Simulation summary

single H atom adsorbed on Rh(111) with 1.9 preadsorbed hexafluoroacetylacetonate ligands per nm², 1.57 nm² cell, hfac: hexafluoroacetylacetonate; optB88-vdW//rev-vdW-DF2 (remark: the same calculation in rev-vdW-DF2 missed its lab check on clean surfaces); formation energy (against H2(g)) -0.39 eV